[PET-MAD-S 1.6 (machine-learned potential)] rhombohedral FrK2Au3Bi2 (space group R-3m, #166): single-crystal elastic constant C44 = 14.22 GPa, VRH Poisson's ratio = 0.284, polycrystalline longitudinal sound velocity = 2.012 km/s, transverse wave speed cT in a polycrystalline solid = 1.105 km/s, Debye temperature from elastic constants = 112.9 K
[hybrid DFT (HSE06)] Rb5CuSb2 (space group R-3m): single-crystal elastic constant C44 = 1.87 GPa, VRH Poisson's ratio = 0.357, polycrystalline longitudinal sound velocity = 2.429 km/s, transverse wave speed cT in a polycrystalline solid = 1.146 km/s, Debye temperature from elastic constants = 111.7 K